{"compound": "YSc4N5", "space_group": "C2/m", "system": "carbon dopant on a nitrogen site (C_N) (next to 6 Sc), 1-in-15 replacement", "method": "PBE0", "remark": "doubtful", "net spin magnetisation per cell [μB]": 0.250, "max. atomic spin moment m_s [μB]": 0.086}
{"compound": "hexagonal perovskite CsMgCl3", "system": "neutral magnesium vacancy (V_Mg), 30-atom simulation cell", "method": "LDA", "remark": "doubtful: the moment doesn't fit the electron count, so bands are partly filled on this k-mesh", "net spin magnetisation per cell [μB]": 1.793, "max. atomic spin moment m_s [μB]": 0.222}
{"compound": "MgZnO2", "space_group": "Pmn21", "system": "neutral Mg vacancy, under +0.8% of biaxial strain in the (001) plane ({0001} on the underlying hexagonal axes), 32-atom cell", "method": "PBEsol+D3(BJ)", "net spin magnetisation per cell [μB]": 2, "max. atomic spin moment m_s [μB]": 0.488}
{"compound": "GaAl2As3", "space_group": "P3m1", "system": "magnesium dopant on a gallium site (Mg_Ga), 1-in-4 replacement", "method": "WC", "remark": "doubtful", "net spin magnetisation per cell [μB]": 0.191, "max. atomic spin moment m_s [μB]": 0.017}
{"compound": "ordered Al0.5In0.5GaO3", "space_group": "R3", "system": "mercury dopant on an aluminum site (Hg_Al), 1-in-4 replacement", "method": "PBEsol+D3(BJ)", "net spin magnetisation per cell [μB]": 1, "max. atomic spin moment m_s [μB]": 0.168}
{"compound": "In2Ga3AlN6", "space_group": "P3m1", "system": "zinc dopant on an indium site (Zn_In) (site 2 of 2), 1-in-8 replacement", "method": "PBEsol", "remark": "doubtful", "net spin magnetisation per cell [μB]": 0.204, "max. atomic spin moment m_s [μB]": 0.024}
{"compound": "rocksalt MgO", "system": "gold dopant on a magnesium site (Au_Mg), 6.25% Au substitution", "method": "r²SCAN", "net spin magnetisation per cell [μB]": 1, "max. atomic spin moment m_s [μB]": 0.499}
{"compound": "ZnGaAlO4", "space_group": "Imma", "system": "Li substituting for Zn, 1 in 4", "method": "BLYP+D3(BJ)", "net spin magnetisation per cell [μB]": 0.983, "max. atomic spin moment m_s [μB]": 0.124}
{"compound": "B2S2Te", "space_group": "I41md", "system": "Sn substituting for B, 1 in 12", "method": "PBE+D3(BJ)", "remark": "doubtful: the moment doesn't fit the electron count, so bands are partly filled on this k-mesh", "net spin magnetisation per cell [μB]": 0.853, "max. atomic spin moment m_s [μB]": 0.111}
{"compound": "Cd5S3SeTe", "space_group": "R3m", "system": "As substituting for Te, 1 in 4", "method": "r²SCAN", "remark": "doubtful: the moment doesn't fit the electron count, so bands are partly filled on this k-mesh", "net spin magnetisation per cell [μB]": 0.556, "max. atomic spin moment m_s [μB]": 0.133}
{"compound": "C", "system": "substitutional lithium (Li_C) in a sheet, 3.12% Li substitution", "method": "r²SCAN", "net spin magnetisation per cell [μB]": 3, "max. atomic spin moment m_s [μB]": 0.315}
{"compound": "MnZrO3", "space_group": "R-3", "system": "neutral Mn interstitial, 40-atom cell", "method": "optB86b-vdW", "net spin magnetisation per cell [μB]": 3, "max. atomic spin moment m_s [μB]": 4.350}